With r2SCAN on r2SCAN+rVV10 geometries, we obtain for intact adsorbed HfCp2Cl2 on dehydrated a-SiO$_{2}$ surface carrying free OH groups (1.4 per nm²) alongside strained, exposed Si atoms (coverage 0.69 per nm²) (remark: one small patch, and a learned potential made the glass; the surface is metastable, as it has a lower form) an adsorbate-induced vacuum level shift relative to the adsorbate-free surface of -1.53 eV. Calculations on the adsorbed product of the step O-H* + WF6 → O-WF5* + HF on amorphous Al$_{2}$O$_{3}$ bearing 7.2 OH groups per square nanometer (coverage 0.90 per nm²) with r2SCAN on r2SCAN+rVV10 geometries (remark: one small patch, and a learned potential made the glass; the surface is metastable, as it has a lower form; the product may have lower forms) yield an adsorbate-induced vacuum level shift relative to the adsorbate-free surface of 0.95 eV. With r2SCAN on r2SCAN+rVV10 geometries, we obtain for intact adsorbed Cl2 on hydroxylated (001) face of monoclinic-phase HfO$_{2}$ bearing 7.6 bridging OH groups per square nanometer (coverage 0.95 per nm²) an adsorbate-induced vacuum level shift relative to the adsorbate-free surface of 0.14 eV. Calculations on intact adsorbed O2 on clean GaAs(110) slab (coverage 0.74 per nm²) with r2SCAN on r2SCAN+rVV10 geometries (remark: a bond of the surface opens) yield an adsorbate-induced vacuum level shift relative to the adsorbate-free surface of 0.05 eV.